First-principles data

crystal  symmetry  case  functional  result
ordered Sc₀.₇₅Al₀.₂₅N  Cmmm  -1% isotropic strain within the (001) plane  PBEsol  strain-induced change in total energy 3.390 meV/atom; mean in-plane stress σ_∥ (positive = tensile) -5.158 GPa
wurtzite indium mononitride  -  +5.4% [11̄00]/[112̄0] shear strain  MS2  strain-induced change in total energy 7.777 meV/atom; τ 2.793 GPa
ordered Sc₀.₅Al₀.₅N  P3m1  -1% isotropic strain within the (112̄0) plane  PBEsol  strain-induced change in total energy 1.772 meV/atom; mean in-plane stress σ_∥ (positive = tensile) -2.163 GPa
CaMg3Se4  Cm  -3.6% uniaxial strain along [010], other dimensions held  r²SCAN+D3(BJ)  strain-induced change in total energy 7.644 meV/atom; tension-positive uniaxial stress -2.493 GPa
In₄TeSe₂S  Cm  ε_biax = -4.5% in the (100) plane, all other strains zero  rVV10  strain-induced change in total energy 34.62 meV/atom; mean in-plane stress σ_∥ (positive = tensile) -4.348 GPa
Cu₂InGaSe₂Te₂  C2  ε_biax = +3% in the (001) plane, all other strains zero  r2SCAN  strain-induced change in total energy 18.06 meV/atom; mean in-plane stress σ_∥ (positive = tensile) 3.458 GPa
B2NP  P-4m2  +3% biaxial strain in the (110) plane, other dimensions held  PET-OMat-S (machine-learned potential)  strain-induced change in total energy 25.89 meV/atom; mean in-plane stress σ_∥ (positive = tensile) 15.14 GPa
ZnWO4  P2/c  +2.4% uniaxial strain along [001], other dimensions held  SevenNet-0 (machine-learned potential)  strain-induced change in total energy 4.984 meV/atom; tension-positive uniaxial stress 5.668 GPa